According to rVV10, C14H12CoN2O10 (P-1) (under 8 GPa) has a max. atomic spin moment m_s of 0.119 Bohr magnetons.